1. YZrBi in I4/mmm: HSE06 (remark: doubtful: it includes the strain energy of another functional's geometry) formation energy per atom -0.7 eV atom⁻¹
2. Ni2SnO4 in Fd-3m, cubic: PBEsol formation energy per atom -1.1 eV atom⁻¹
3. Zr3Co2Ga4 in C2/m: r2SCAN formation energy per atom -0.5 eV atom⁻¹
4. TlAlPo2 in I4/mcm: r2SCAN formation energy per atom -0.4 eV atom⁻¹
5. Sc2Au3In in P-3m1, trigonal: mBEEF (remark: doubtful: it includes the strain energy of another functional's geometry) formation energy per atom -0.9 eV atom⁻¹
6. ZrTaCoNi3 in R3m: PBEsol formation energy per atom -0.3 eV atom⁻¹
7. ZrAl2Si in I4/mmm, tetragonal: r2SCAN+rVV10 (remark: doubtful: it includes the strain energy of another functional's geometry) formation energy per atom -0.5 eV atom⁻¹
8. ScZr2P in Cmcm, orthorhombic: PET-MAD-S 1.6 (machine-learned potential) formation energy per atom -0.9 eV atom⁻¹
9. NbGe in P213, cubic: r2SCAN+SOC formation energy per atom -0.4 eV atom⁻¹
10. LuPtAl in Pnma, orthorhombic: HSE06 (remark: doubtful: it includes the strain energy of another functional's geometry) formation energy per atom -1.3 eV atom⁻¹
11. CuAsSe2 in Pnma, orthorhombic: rVV10 formation energy per atom -0.1 eV atom⁻¹; vs experiment: CuAsSe2 (phase not stated): formation enthalpy -73.8 kJ/mol (298 K, EMF)
12. YCuSi in P63/mmc: PBEsol formation energy per atom -0.7 eV atom⁻¹
13. Sn6SSe5 in C2/m, monoclinic: HSE06 (remark: doubtful: it includes the strain energy of another functional's geometry) formation energy per atom -0.4 eV atom⁻¹
14. Zr3Si2Ge in C2/c, monoclinic: TPSS (remark: doubtful: it includes the strain energy of another functional's geometry) formation energy per atom -1.0 eV atom⁻¹
15. MgRhSb in F-43m: r2SCAN formation energy per atom -0.6 eV atom⁻¹
16. Sc6Sb2P in P-62m, hexagonal: r2SCAN+D3(BJ)-ATM formation energy per atom -1.0 eV atom⁻¹
17. Sn3Ge3S4Te2 in Cm, monoclinic: AM05 (remark: doubtful: it includes the strain energy of another functional's geometry) formation energy per atom -0.3 eV atom⁻¹
18. Ti5Mo in P-1: PBEsol formation energy per atom 0.0 eV atom⁻¹
19. VOF in Pnma: MS1 (remark: doubtful: it includes the strain energy of another functional's geometry) formation energy per atom -2.8 eV atom⁻¹
20. WRu2Ga in P4/mmm: TM (remark: doubtful: it includes the strain energy of another functional's geometry) formation energy per atom -0.2 eV atom⁻¹
21. Zn5S3Se2 in Imm2: PET-MAD-S 1.6 (machine-learned potential) formation energy per atom -1.0 eV atom⁻¹
22. LaCu2 in I41/amd: r2SCAN+SOC (remark: doubtful: it includes the strain energy of another functional's geometry) formation energy per atom -0.2 eV atom⁻¹
23. Hf2Ti4SiGeO16 in Immm, orthorhombic: SevenNet-0 (machine-learned potential) formation energy per atom -2.9 eV atom⁻¹
24. ordered Si0.5Sn0.5 in Pnnm, orthorhombic: PBEsol formation energy per atom 0.1 eV atom⁻¹
25. rocksaline MgMoN2: HSE06 (remark: doubtful: it includes the strain energy of another functional's geometry) formation energy per atom -0.9 eV atom⁻¹
26. HfTi3Zr8N4 in C2/m, monoclinic: r2SCAN formation energy per atom -1.1 eV atom⁻¹
27. Ca3PdGa3Ge2 in P-62m, hexagonal: WC (remark: doubtful: it includes the strain energy of another functional's geometry) formation energy per atom -0.7 eV atom⁻¹
28. TbCo2B2 in I4/mmm, tetragonal: PET-OMat-S (machine-learned potential) (remark: not the ground state) formation energy per atom -0.6 eV atom⁻¹
29. PbCdI4 in C2/m, monoclinic, atomically thin sheet, 1 layer: SCAN+rVV10 (remark: doubtful: it includes the strain energy of another functional's geometry) formation energy per atom -0.8 eV atom⁻¹
30. TiRu4Si2Ge in Pmmm, orthorhombic: PBEsol formation energy per atom -0.7 eV atom⁻¹
31. Hf2GaN in R-3m, rhombohedral: r2SCAN+SOC (remark: doubtful: it includes the strain energy of another functional's geometry) formation energy per atom -1.2 eV atom⁻¹
32. 1T-TiTe2 in P-3m1: rev-vdW-DF2 formation energy per atom -0.7 eV atom⁻¹; vs experiment: formation enthalpy -50.9 kcal/mol